Computed values

Ti2Pd2InSb [Ama2], at 2.5 GPa
functional: DFT-HSE06
computed energy band gap: 0.7 eV

In₂GaBP₄ [P1]
functional: DFT (LDA)
computed energy band gap: 0.5 eV

TiMo₂NiSi₄ [Pm]
functional: DFT-PBEsol
computed energy band gap: 0.0 eV

Ti₄ReCo [Cmmm]
functional: HISS+SOC
computed energy band gap: 0.0 eV